Calculated properties

| formula | space group | theory | result | observed |
|---|---|---|---|---|
| tantalum platinum selenide (Ta2PtSe6) | C2/m, no. 12 | r²SCAN+rVV10 | states at the Fermi level per eV per atom of its element (Pt 5d) 0.10; states at the Fermi level per eV per atom of its element (Ta 5d) 0.84; states at the Fermi level per eV per atom of its element (Se 4p) 0.14 | - |
| sodium thallium iridium oxide (Na2Tl2IrO6) | C2/m, no. 12 | DFT-HSE06 | sizes of the largest moments within atomic spheres (Ir) 0.56 μB | - |
| zirconium nickel indium antimonide (Zr2Ni2InSb) | I-42d, no. 122 | DFT-r2SCAN | electron mass (in the ab plane) 0.64 m_e; electron mass (along c) 0.59 m_e | - |
| As4HfNi3PdZr2 | Pm, no. 6 | DFT-r2SCAN | electrons per atom (filled shells, Pd 4d) 9.1; band centre from the Fermi level (filled shells, Pd 4d) -4.02 eV; electrons per atom (filled shells, As 4s) 1.5; band centre from the Fermi level (filled shells, As 4s) -12.24 eV; electrons per atom (filled shells, As 4p) 3.8; band centre from the Fermi level (filled shells, As 4p) -4.40 eV | - |
| potassium antimonide (KSb) | P21/c, no. 14 | r²SCAN+rVV10 | distance to the next valence band 0.00 eV | - |
| Y3Ag3TeS8 | R-3m | DFT-r2SCAN | gap slope with pressure -59.2 meV/GPa; theoretical gap slope with log volume 3.40 eV; theoretical least direct gap slope with log volume 2.72 eV; hydrostatic bulk modulus 57.3 GPa | - |
| GeNiS3 | C2/m, no. 12 | r²SCAN+rVV10 | electron effective mass 0.70 m_e | - |
| Ru2MnAl | P4/mmm | DFT-r2SCAN | quadrupole coupling size (Mn) 2.90 MHz; highest NQR line (Mn) 0.869 MHz; field gradient Vzz (Al) 0.34 ×10²¹ V/m²; field gradient's asymmetry (Al) 0.00; quadrupole coupling size (Al) 1.21 MHz; highest NQR line (Al) 0.362 MHz | - |
| Cl4K6O | R-3c, no. 167 | r²SCAN+rVV10 | field gradient Vzz (K) -3.20 ×10²¹ V/m²; field gradient's asymmetry (K) 0.45; quadrupole coupling size (K) 4.67 MHz; highest NQR line (K) 2.41 MHz; field gradient Vzz (O) -0.40 ×10²¹ V/m²; field gradient's asymmetry (O) 0.00 | - |
| Pd-Ag-Au compound Pd3Ag4Au4 | Immm, no. 71 | DFT-r2SCAN | states at the Fermi level per eV per atom of its element (Pd 4d) 0.31; states at the Fermi level per eV per atom of its element (Ag 4d) 0.043; states at the Fermi level per eV per atom of its element (Au 5d) 0.092 | - |
| Sc-Mg-In compound Sc3Mg3In2 | Pmmm, no. 47 | DFT-r2SCAN | magnetic moment 0.11 μB/atom | - |
| La-Zn-In compound LaZnIn4 | P21/m, no. 11 | DFT-r2SCAN | width of hyperbolic range 0.00 eV; mean interband ε2 from 800 to 2500 nm 59 | - |
| Ba-Pd-Al compound Ba3Pd4Al7 | C2/m, no. 12 | DFT-r2SCAN | colour CIELAB (L*) 74; colour CIELAB (a*) 5; colour CIELAB (b*) 7; colour CIELAB (C*) 9 | - |
| Ca3HfRh4 | P4/mmm | DFT-r2SCAN | absorption of a small sphere in water (400 to 700 nm) 30 μm²/μm³; absorption of a small sphere in water (700 to 1350 nm) 5.7 μm²/μm³ | - |
| CoHC5O4 | C2/m, no. 12 | r²SCAN shifted to the HSE06 gap | refractive index at 589 nm (at 7° from a) 1.66; refractive index at 589 nm (along b) 2.11; refractive index at 589 nm (nearly perpendicular to the ab plane) 2.15 | - |
| La-Y-Pd compound LaYPd4 | Cmcm, no. 63 | DFT-r2SCAN | resistivity times mean free path along worst axis 40.8 ×10⁻¹⁶ Ω m² | - |
| rubidium gold hydride (Rb7Au5H2) | Immm, no. 71 | DFT-r2SCAN | reflectance (450 nm) 14 %; reflectance (550 nm) 6 %; reflectance (633 nm) 5 %; reflectance (650 nm) 7 % | - |
| Y-Cu-Bi compound Y6CuBi2 | P-62m, no. 189 | r²SCAN+rVV10 | states at the Fermi level per eV per atom of its element (Y 4d) 0.76; states at the Fermi level per eV per atom of its element (Cu 3d) 0.14; states at the Fermi level per eV per atom of its element (Bi 6s) 0.013; states at the Fermi level per eV per atom of its element (Bi 6p) 0.096 | - |
| BrCl4GaSn | C2/m, no. 12 | r²SCAN+rVV10 shifted to the HSE06 gap | refractive index at 589 nm (along b) 1.91; refractive index at 589 nm (at 28° from c) 1.91; refractive index at 589 nm (at 52° from a) 1.96 | - |
| Ag5Cl2PS4 | Amm2, no. 38 | DFT-r2SCAN | field gradient Vzz (P) -0.34 ×10²¹ V/m²; field gradient's asymmetry (P) 0.80; field gradient Vzz (Cl) -6.78 ×10²¹ V/m²; field gradient's asymmetry (Cl) 0.25; quadrupole coupling size (Cl) 13.4 MHz; highest NQR line (Cl) 6.77 MHz | - |
| CaPdF6 | P-31c | DFT-r2SCAN | shear modulus 14.3 GPa; Young's modulus 36.1 GPa; Poisson ratio 0.27; density 3.84 g/cm³; hydrostatic bulk modulus 24.4 GPa; universal anisotropy index 3.6 | CaPdF6 (LiSbF6 type, R-3): density 3.8 g/cm³ (direct density measurement) |
| Ge3SnTe4 | Pmmm, no. 47 | r²SCAN+rVV10 | elastic constant (C11) 105 GPa; elastic constant (C12) -4.2 GPa; elastic constant (C13) 51.8 GPa; elastic constant (C22) 159 GPa; elastic constant (C23) -1.1 GPa; elastic constant (C33) 106 GPa | - |
| C20H28Na2O26Zn | C2/m, no. 12 | r²SCAN+rVV10 shifted to the HSE06 gap | refractive index at 589 nm (at 22° from a) 1.48; refractive index at 589 nm (at 34° from c) 1.84; refractive index at 589 nm (along b) 1.86 | - |
| cesium samarium manganese bromide (CsSmMnBr6) | P312, no. 149 | r²SCAN+U+rVV10 | hole mass (in the ab plane) 6.8 m_e; hole mass (along c) 10 m_e | - |